Simulation summary

Ca2H3I [P-3m1, trigonal] was studied in DFT-r2SCAN, where its r2SCAN band gap without spin-orbit coupling equals 1.97 eV.